{"compound": "tetragonal TiCoAl", "space_group": "No. 107", "method": "HSE06 hybrid DFT", "frequency of the lowest Γ-point optical mode (negative values denote imaginary frequencies) [cm⁻¹]": 190.4}
{"compound": "monoclinic YAgSn₂S₄", "space_group": "No. 10", "system": "-2% [001] uniaxial strain", "method": "r2SCAN meta-GGA", "frequency of the lowest Γ-point optical mode (negative values denote imaginary frequencies) [cm⁻¹]": -44.87}
{"compound": "tetragonal Mg₃BN₃", "space_group": "No. 123", "system": "under biaxial strain of +1.5% in the (001) plane", "method": "HSE06 hybrid DFT", "frequency of the lowest Γ-point optical mode (negative values denote imaginary frequencies) [cm⁻¹]": 151.6}
{"compound": "trigonal As₂Se₃", "space_group": "No. 164", "system": "under biaxial strain of +0.8% in the (0001) plane", "method": "rVV10", "frequency of the lowest Γ-point optical mode (negative values denote imaginary frequencies) [cm⁻¹]": 15.35}
{"compound": "Mg2SiO4", "space_group": "Cmc21", "system": "+2.4% biaxial strain in the (001) plane, other dimensions held", "method": "DFT (PBEsol)", "frequency of the lowest Γ-point optical mode (negative values denote imaginary frequencies) [cm⁻¹]": 89.00, "direction-averaged optical dielectric constant": 3.375, "polarization-averaged long-wavelength refractive index": 1.837, "observed": "unstrained Mg2SiO4 (forsterite): refractive index = 1.67 (at 589 nm, single value for birefringent crystal)"}
{"compound": "Mg2Hg2S3Se", "space_group": "R3m", "system": "-3% biaxial strain in the (11-20) plane, other dimensions held", "method": "MACE-MPA-0 (machine-learned potential)", "frequency of the lowest Γ-point optical mode (negative values denote imaginary frequencies) [cm⁻¹]": 15.12}
{"compound": "orthorhombic Al₅P₂Sb₃", "space_group": "No. 44", "method": "DFT (PBEsol)", "frequency of the lowest Γ-point optical mode (negative values denote imaginary frequencies) [cm⁻¹]": 56.91}
{"compound": "trigonal Ga₃Al₃P₂Sb₄", "space_group": "No. 156", "method": "MACE-MPA-0 (machine-learned potential)", "frequency of the lowest Γ-point optical mode (negative values denote imaginary frequencies) [cm⁻¹]": 34.79}
{"compound": "triclinic Cs₂Ta₂TeSSe₄", "space_group": "No. 1", "method": "PET-MAD-S 1.6 (machine-learned potential)", "frequency of the lowest Γ-point optical mode (negative values denote imaginary frequencies) [cm⁻¹]": 20.12}
{"compound": "LuFClI", "space_group": "R3m", "method": "rVV10", "frequency of the lowest Γ-point optical mode (negative values denote imaginary frequencies) [cm⁻¹]": 76.16}
{"compound": "orthorhombic Rb₅ClI₄", "space_group": "No. 71", "method": "PET-MAD-S 1.6 (machine-learned potential)", "frequency of the lowest Γ-point optical mode (negative values denote imaginary frequencies) [cm⁻¹]": 19.03}
{"compound": "rutile VO₂", "space_group": "No. 136", "method": "r2SCAN meta-GGA", "frequency of the lowest Γ-point optical mode (negative values denote imaginary frequencies) [cm⁻¹]": -291.5}